Calculated properties

Formula	Case	Method	Optical index n	Birefringence magnitude	lab value
rutile ZnF2	at the r²SCAN equilibrium geometry	r2SCAN with independent particles and HSE06's gap, at 589 nm	1.51	0.0245	refractive index 1.497 (rutile, single crystal)